DFT results

DFT (PBEsol) gives TaZr₃C₂N₂ (R3̄m) (biaxially strained by -3% in the (0001) plane) a lowest optical phonon at the zone centre (negative if imaginary) of 119.2 cm⁻¹.
CHGNet 0.3.0 (machine-learned potential) gives CuPd₂Zn (Fm3̄m) (biaxially strained by +0.8% in the (110) plane) a lowest optical phonon at the zone centre (negative if imaginary) of 103.4 cm⁻¹.
r2SCAN meta-GGA predicts that Sr2AlO3H (I4mm) (+3% biaxial strain in the (110) plane, other dimensions held) has a lowest optical phonon at the zone centre (negative if imaginary) of 112.3 cm⁻¹, a mean electronic relative permittivity of 3.489 and a long-wavelength refractive index (mean over directions) of 1.868.
DFT (PBEsol) predicts that L12 Ir₃Sc has a lowest optical phonon at the zone centre (negative if imaginary) of 129.7 cm⁻¹.
DFT (PBEsol) gives ZrBa₂GeO₆ (Fm3̄m) (remark: doubtful) a lowest optical phonon at the zone centre (negative if imaginary) of 127.0 cm⁻¹.
r2SCAN meta-GGA gives InBNP (R3m) a lowest optical phonon at the zone centre (negative if imaginary) of 146.9 cm⁻¹.
SevenNet-l3i5 (machine-learned potential) gives SnPdPtMg (F4̄3m) a lowest optical phonon at the zone centre (negative if imaginary) of 78.29 cm⁻¹.
DFT (PBEsol) predicts that Al₆PAs₅ (P4̄m2) has a lowest optical phonon at the zone centre (negative if imaginary) of 63.75 cm⁻¹, a mean electronic relative permittivity of 9.296, a mean lattice thermal conductivity at 300 K of 42.71 W/(m K), a lattice thermal conductivity across the c axis at 300 K of 48.15 W/(m K), a mean lattice thermal conductivity at 300 K with a single isotope of each element of 42.71 W/(m K) and a long-wavelength refractive index (mean over directions) of 3.049.
DFT (PBEsol) predicts that Ba3Al2MoO9 (P-3m1) (at 4 GPa) has a lowest optical phonon at the zone centre (negative if imaginary) of 119.8 cm⁻¹.
r2SCAN+D3(BJ) gives ScLuO₂BrCl (Pmm2) a lowest optical phonon at the zone centre (negative if imaginary) of 35.48 cm⁻¹.
r2SCAN+D3(BJ) gives SiH₃Cl (Cmc2₁) (external pressure of 4 GPa) a lowest optical phonon at the zone centre (negative if imaginary) of 72.17 cm⁻¹.
DFT (PBEsol) predicts that TiNi6In (P4/mmm) has a lowest optical phonon at the zone centre (negative if imaginary) of 124.9 cm⁻¹, a resistivity from phonons at 300 K (in the basal plane) of 15.87 μΩ cm, a resistivity from phonons at 300 K (along c) of 21.48 μΩ cm, an electron-phonon coupling constant λ of 0.108 and an electrons' mean free path at 300 K of 12.89 nm.
r2SCAN meta-GGA predicts that Ga2B2As2PSb (P2) has a lowest optical phonon at the zone centre (negative if imaginary) of 98.90 cm⁻¹.
DFT (PBEsol) predicts that Ti₂PbMgO₆ (Pmm2) has a lowest optical phonon at the zone centre (negative if imaginary) of 73.15 cm⁻¹, a mean electronic relative permittivity of 5.352 and a long-wavelength refractive index (mean over directions) of 2.313.
SOGGA gives AlZn₂MgCa (I4̄m2) (biaxially strained by -1.5% in the (001) plane) a lowest optical phonon at the zone centre (negative if imaginary) of 108.1 cm⁻¹.
r2SCAN meta-GGA predicts that Ag₂SiSTe₂ (Cmc2₁) has a lowest optical phonon at the zone centre (negative if imaginary) of 20.24 cm⁻¹.
PET-OMat-S (machine-learned potential) predicts that CrC (Cmcm) has a lowest optical phonon at the zone centre (negative if imaginary) of 155.7 cm⁻¹.
GFN1-xTB (tight binding) predicts that ordered Sn₀.₁₂₅Ge₀.₂₅Si₀.₆₂₅ (Pmm2) (biaxially strained by -2.4% in the (100) plane) has a lowest optical phonon at the zone centre (negative if imaginary) of 40.60 cm⁻¹.
HSE06 hybrid DFT predicts that SnW₂P (P4mm) has a lowest optical phonon at the zone centre (negative if imaginary) of 116.7 cm⁻¹.
DFT (PBEsol) predicts that Ta₃Ti₂ (C2/m) has a lowest optical phonon at the zone centre (negative if imaginary) of 58.62 cm⁻¹.
r2SCAN+D3(BJ) gives ordered Al₀.₇₅Ga₀.₂₅P₀.₅As₀.₅ (Amm2) (uniaxially strained by +1.6% along [100], zero transverse strain) a lowest optical phonon at the zone centre (negative if imaginary) of 81.89 cm⁻¹, a mean electronic relative permittivity of 8.387 and a long-wavelength refractive index (mean over directions) of 2.896.
PET-OMAD-S+D3(BJ) (machine-learned potential) predicts that Al2InGa2As5 (Cm) (-1.2% biaxial strain in the (010) plane) has a lowest optical phonon at the zone centre (negative if imaginary) of 44.56 cm⁻¹.
DFT (PBEsol) predicts that In₄Au₂Cu (R3̄m) has a lowest optical phonon at the zone centre (negative if imaginary) of 50.02 cm⁻¹.
DFT (PBEsol) gives VGaO₄ (Cmcm) a lowest optical phonon at the zone centre (negative if imaginary) of 148.9 cm⁻¹, a mean electronic relative permittivity of 4.454 and a long-wavelength refractive index (mean over directions) of 2.110.
PET-OMAD-S (machine-learned potential) predicts that Hf2CuB2 (Cmmm) has a lowest optical phonon at the zone centre (negative if imaginary) of 127.0 cm⁻¹.
As measured, unstrained MgTiO3 (geikielite (hexagonal), R-3) has a refractive index of 2.19 (mean index). r2SCAN meta-GGA gives LiNbO3-type MgTiO3 (R3c) (+2% uniaxial strain along [11-20], other dimensions held) a lowest optical phonon at the zone centre (negative if imaginary) of 241.5 cm⁻¹, a mean electronic relative permittivity of 4.676 and a long-wavelength refractive index (mean over directions) of 2.163.
DFT (PBEsol) gives Zn₂Cu₂Ca₃P₄ (P3̄m1) a lowest optical phonon at the zone centre (negative if imaginary) of 59.44 cm⁻¹.
HSE06 hybrid DFT predicts that ordered BaTeSe₀.₅S₀.₅ (P1) ((001) biaxial strain, ε_∥ = +2.4%, ε_⊥ = 0) has a lowest optical phonon at the zone centre (negative if imaginary) of 27.98 cm⁻¹.
MACE-MPA-0 (machine-learned potential) gives ordered Sr₀.₅Ca₀.₅RuSi₀.₂₅Ge₀.₇₅ (I4mm) (biaxially strained by +1.6% in the (001) plane) a lowest optical phonon at the zone centre (negative if imaginary) of 86.02 cm⁻¹.
rVV10 gives CaGe₃S₄ (Pm) (biaxially strained by +1.2% in the (010) plane) a lowest optical phonon at the zone centre (negative if imaginary) of 37.17 cm⁻¹.
HISS gives CuNiRuTa (Pmmm) ((001) biaxial strain, ε_∥ = -2.4%, ε_⊥ = 0) a lowest optical phonon at the zone centre (negative if imaginary) of 134.0 cm⁻¹.
rVV10 predicts that ZrSn3S4Se4 (P3m1) has a lowest optical phonon at the zone centre (negative if imaginary) of 45.00 cm⁻¹.